r2SCAN+rVV10 gives C7H5N in Pc an electron mass (at 5° from c) of 1.9 m_e, an electron mass (along b) of 2.8 m_e and an electron mass (at 5° from the normal to the bc plane) of 3.5 m_e.
DFT-r2SCAN gives Hg2Te2O7 in C2/c, No. 15 an electron mass (along b) of 1.2 m_e, an electron mass (at 2° from [101]) of 1.3 m_e and an electron mass (at 4° from [10−1]) of 2.6 m_e.